DFT results

| Formula | Symmetry | Case | Method | Remark | Result |
|---|---|---|---|---|---|
| NaBC | P63/mmc | (11-20) surface, 8.4 Å film | PET-MAD-S 1.6 (machine-learned potential) | - | surface formation energy 1.59 J m⁻² |
| Y2Te3 | Fddd, no. 70 | (001) face, 19.3 Å slab | HISS | - | calculated lowest direct bandgap 1.829 eV |
| KCdBiCl6 | P312 | (11-20) surface, 13.8 Å film | AM05 | doubtful: it includes the strain energy of another functional's geometry | surface formation energy 0.19 J m⁻² |
| trirutile ZnTa2O6 | - | C dopant on an O site (site 1 of 2), 1 of 24 replaced | DFT-PBEsol | - | total spin moment m_s of the cell 2 μ_B |